First-principles data

Crystal  Space group  Case  Method  Remark  Surface energy [J/m²]
CaScBi2  R-3m  (11-20) surface, 12.7 Å film  N12  doubtful: it includes the strain energy of another functional's geometry  0.6
ZrAuCu  P-6m2  (11-20) surface, 8.9 Å film  HISS  doubtful: it includes the strain energy of another functional's geometry  2.0
chalcopyrite zinc tin nitride(110) surface  -  8.4 Å thick film  DFT-PBEsol  -  1.6
TaW$_{2}$MoP$_{4}$(11$\bar{2}$0) surface  P$\bar{6}$m2, No. 187  4.8 Å thick film  SevenNet-l3i5 (machine-learned potential)  -  2.0
AgAl3  Pmmn  (010) surface, 6.0 Å film  PET-MAD-S 1.6 (machine-learned potential)  -  1.1
Ag$_{7}$Cu$_{3}$(101) surface  P4/mmm, No. 123  8.5 Å thick film  DFT-PBEsol  -  1.4
CsPbCl2Br  P4/mbm  (100) surface, 7.7 Å film  DFT-HSE06  -  0.1
Zr3Pt2AuAl3  P-62m  (10-10) surface, 11.8 Å film  DFT-HSE06  doubtful: it includes the strain energy of another functional's geometry  2.2
Y$_{6}$BiSe$_{5}$(010) surface  C2/m, No. 12  6.1 Å thick film  HISS  doubtful: it includes the strain energy of another functional's geometry  0.9
Ag$_{2}$TeI$_{4}$(101) surface  I4/m, No. 87  11.0 Å thick film  DFT-PBEsol  -  0.1
ZnGaAsS(11$\bar{2}$0) surface  R3m, No. 160  5.9 Å thick film  DFT-r2SCAN  -  0.6
Ti3AuAl2  Cmmm  (100) surface, 7.8 Å film  SCAN+rVV10  doubtful: it includes the strain energy of another functional's geometry  2.1
CoPt(110) surface  I4$_{1}$/amd, No. 141  9.2 Å thick film  DFT-HSE06  doubtful: it includes the strain energy of another functional's geometry  1.4
LuPb2  I4/mmm  (100) surface, 9.6 Å film  r2SCAN+SOC  -  0.7
Rh$_{3}$Co$_{4}$(11$\bar{2}$0) surface  R3m, No. 160  6.5 Å thick film  MACE-MPA-0 (machine-learned potential)  -  2.2
V$_{3}$Cu$_{2}$(001) surface  I4/mmm, No. 139  20.6 Å thick film  optB86b-vdW  doubtful: it includes the strain energy of another functional's geometry  2.2
ordered Hg$_{0.5}$Zn$_{0.5}$S$_{0.5}$Se$_{0.5}$(010) surface  Pm, No. 6  6.0 Å thick film  DFT-PBEsol  -  0.3
ordered YPt$_{2}$In$_{0.5}$Al$_{0.5}$(10$\bar{1}$0) surface  P$\bar{3}$m1, No. 164  3.8 Å thick film  DFT-HSE06  doubtful: it includes the strain energy of another functional's geometry  1.8
RbZnP(11$\bar{2}$0) surface  P$\bar{6}$m2, No. 187  10.1 Å thick film  DFT (LDA)  doubtful: it includes the strain energy of another functional's geometry  0.5
TiMo$_{3}$(110) surface  Fm$\bar{3}$m, No. 225  11.0 Å thick film  DFT (LDA)  doubtful: it includes the strain energy of another functional's geometry  3.0
Rb$_{2}$LiAs(010) surface  Cmcm, No. 63  16.4 Å thick film  DFT-r2SCAN  doubtful: it includes the strain energy of another functional's geometry  0.5
TiV3  Cmcm  (001) surface, 10.5 Å film  PET-OMat-S (machine-learned potential)  -  2.0
Mg$_{2}$CdS$_{2}$Se(010) surface  Cmc2$_{1}$, No. 36  7.1 Å thick film  DFT-PBEsol  -  0.5
Pt$_{7}$Cu$_{4}$(010) surface  P$\bar{1}$, No. 2  9.2 Å thick film  DFT-PBEsol  -  2.2
ordered Rb$_{0.5}$K$_{0.5}$Au(010) surface  Amm2, No. 38  4.7 Å thick film  DFT-PBEsol  -  0.3
TiPdNiAl(110) surface  F$\bar{4}$3m, No. 216  10.6 Å thick film  vdW-DF-cx  doubtful: it includes the strain energy of another functional's geometry  2.1
Nb$_{3}$Ru(100) surface  Immm, No. 71  9.6 Å thick film  PET-OMat-S (machine-learned potential)  -  2.6
hafnium oxide (HfO$_{2}$)  C2/m, No. 12  (110) face, 8.9 Å thick film  MACE-MPA-0+D3(BJ) (machine-learned potential)  -  1.0
HfCoSi(001) surface  Pnma, No. 62  3.5 Å thick film  HISS  doubtful: it includes the strain energy of another functional's geometry  2.8
Ti5Ru6Al  Immm  (001) surface, 12.9 Å film  DFT-r2SCAN  -  2.9
Pb$_{4}$SnSe$_{4}$Te(010) surface  Cm, No. 8  8.7 Å thick film  PET-OMat-S (machine-learned potential)  -  0.2
Ag$_{4}$Al$_{3}$(110) surface  C2/m, No. 12  8.3 Å thick film  DFT-PBEsol  -  1.1